Calculated properties

[GAM] Zr2ScFe2Cu (I4mm), +3.6% biaxial strain in the (110) plane: computed electronic band gap = 0.00 eV
[MS2] Li5PTe (P4/mmm): atomic volume = 16.9 Å³ per atom
[PBEsol+DMFT] Hf3Zr3PdSb2 (P-62m), +3% biaxial strain in the (0001) plane: largest paramagnetic-state d-shell local moment at long times = 0.028 Bohr magnetons, largest instantaneous d-electron local moment = 0.886 Bohr magnetons, effective mass enhancement = 1.002
[r²SCAN] Mo4GaGeC2 (P-6m2), -4.5% uniaxial strain along [0001], other dimensions held: average nearest-neighbor distance = 2.238 Å, smallest first-neighbour distance of germanium = 2.614 Å, distance from Ge to its farthest first-shell neighbor = 2.614 Å